First-principles data

HSE06 run on Mg2RhSr (Cmcm) finished: density of states within about 0.2 eV of the Fermi level = 0.413 states/eV per atom
HSE12s run on MnSi2 (I4/mmm) finished: computed band gap = 0.00 eV